Simulation summary

A C atom (bonded to H, O and 2 C) of intact adsorbed iPrOH on bare (110)-oriented molybdenum surface (areal coverage of 0.89 per square nanometer) was studied in PBEsol ΔSCF on r²SCAN+rVV10 geometries (remark: not checked against measurements), where its core-level C 1s binding-energy shift (relative to C bonded to H, O and 2 C in gaseous iPrOH, after adding the adsorbate-free surface's work function) equals -0.86 eV.

F_O in amorphous Ga-Zn oxide (Ga:Zn = 1:1) (on a threefold-coordinated O site with Ga (1.84, 1.89 Å) and Zn (1.91 Å) neighbors in the pristine host) was studied in r²SCAN (remark: a learned potential made the glass; not checked against measurements; one site in one model; includes a lasting rearrangement of the glass), where its charge-state transition level (-/+) under the CBM equals -0.32 eV.

Within HISS, extra H atom at an interstitial site near the amorphous Al$_{2}$O$_{3}$/amorphous SiO$_{2}$ interface (site in a-SiO$_{2}$ at 0.3 Å from interface no. 2, bound to 1 O in the +1 state and to 1 Al in the -1 state) (remark: one site in one model; shallow levels aren't counted; its depth differs with its charge) is found to have an equilibrium charge state for E$_{F}$ = E$_{VBM}$ of a-Al$_{2}$O$_{3}$ of 1 e and a stable charge state with the Fermi level at the conduction band minimum of a-Al$_{2}$O$_{3}$ of -1 e.

amorphous Si$_{3}$N$_{4}$ with one added Tl atom (charge q = +1, average of all cells) was studied in DD-PBE0 on r²SCAN geometries (remark: not checked against measurements; a learned potential made the glass; the guest binds to a flaw of the glass in some cells; a lower path may be missing), where its barrier to diffuse 10 Å from its lowest-energy site equals 6.16 eV.